DFT results

Formula; Symmetry; System; Theory; Remark; Result
LaV2O6(IO3); Pbcm, No. 57; Ni at the vanadium position, 4c site (0.47, 0.25, 0), in equilibrium with the host's decomposition products; r²SCAN with HSE06 band edges; -; formation energy at the VBM for charge state +1 0.65 eV
Mg2Cd3Se5; I-4m2; interstitial Cd, in the growth that favours it most; r²SCAN+rVV10 with HSE06 band edges; further charges may be stable; "formation energy at the VBM for charge state +2 -1.56 eV; formation energy at the VBM for charge state +1 0.56 eV; formation energy at the VBM for charge state 0 2.78 eV"
ordered Ba0.5Sr0.5CuSeF; P4mm, No. 99; vanadium at the Cu position, growth conditions giving the lowest defect formation energy; r²SCAN with HSE06 band edges; -; "formation energy at the VBM for charge state +4 1.78 eV; formation energy at the VBM for charge state +2 1.03 eV"
Ba3Ti2O7; Fmm2, No. 42; La at the Ba position, 4a position (0, 0, 0), optimal growth conditions for forming this defect; r²SCAN with HSE06 band edges; further charges may be stable; formation energy at the VBM for charge state +1 -3.39 eV